Simulation summary

Q: What does RPBE on rescaled r2SCAN geometries give for a suspended (110)-oriented film, 1.06 nm in thickness, of IrAl [#221] (slab of 5 atomic layers, ordered H adlayer (7.9 atoms/nm²) on the top surface, 300 K, transport along [1-10]) (remark: not checked against measurements)?
A: The ballistic conductance normalised to width is 5.65 G₀/nm, the area-normalized ballistic conductance is 0.408 ×10¹⁵ S/m², the bulk-normalized ballistic conductance per area is 1.27, the conductivity ratio σ/σ_bulk assuming equal, constant relaxation times is 1.29 and the fraction of the adsorbate-free film's ballistic conductance along the same lattice direction is 0.773.

Task: estimate the PBEsol ΔSCF on r2SCAN geometries result for Si_Al in α-aluminium oxide [#167] (charge -1, atom: Si with 3 O at 1.72 Å, part of the defect) (remark: such values missed their lab check; the frozen core may make Si's shifts 10 to 20% too large).
Answer: Si 2p core-level shift with respect to Si_Al in the +1 charge state -3.18 eV